{"formula": "Ru(cyclo[C(CHCH3)CHCHCHCHCH])(chd) adsorbed on Ru(0001)", "case": "chd: 1,3-cyclohexadiene", "xc": "RPBE//rev-vdW-DF2", "remark": "the same calculation in rev-vdW-DF2 missed its lab check", "reaction energy of formation from solid ruthenium, gaseous CH₄ and gaseous H₂ [eV]": 16.37}
{"formula": "initially bare amorphous HfO2, after adsorbing 10.0 HF per nm²", "case": "removal of one surface atom as H2O(g), 1.20 nm² cell", "xc": "r2SCAN+rVV10", "remark": "not checked against measurements; a rebuilt layer, which a real surface needn't reach; an upper bound; one patch of a glass that a learned potential made", "E_rem, lowest value among the sites found, any ligands sourced from the surface [eV]": 1.32}
{"formula": "reaction Mo(C₂H₄)(g) + e⁻ → Mo⁻(g) + C₂H₄⁺(g) + e⁻", "xc": "CCSD(T)//ωB97X-D3(BJ)", "remark": "not checked against measurements", "thermodynamic threshold (T = 0 K) [eV]": 10.49}
{"formula": "a-InGaZnO (In:Ga:Zn = 2:1:3)", "case": "In atom (bonded to 5 O; to 6 O without the defect; 2.55 Å from the defect) at an O vacancy holding one H (charge +1; as H on metal; the missing O was bonded to 1 In, 1 Ga and 2 Zn; nearest metals Ga at 1.8 Å, Zn at 2.0 Å, Zn at 2.4 Å, In at 2.6 Å and Zn at 3.5 Å)", "xc": "DFT (r2SCAN)", "remark": "such values missed their lab check, which had only other elements; a learned potential made the glass", "¹¹⁵In C_Q [MHz]": 245, "asymmetry parameter of the nuclear quadrupole interaction": 0.67}